Simulation summary

Within GGA-PBEsol, tetragonal Mg1 Ni1 Si1 (I4/mmm, tetragonal) is found to have a density of states within about 0.4 eV of the Fermi level of 0.510 states/eV per atom.

Phosphorus replacing oxygen (site 4 of 11) in triclinic Bi4 O11 Ta2 (P$\bar{1}$, triclinic) (1 in 22) was studied in DFT-LDA (remark: doubtful: it includes the strain energy of another functional's geometry), where its substitution energy equals 5.90 eV.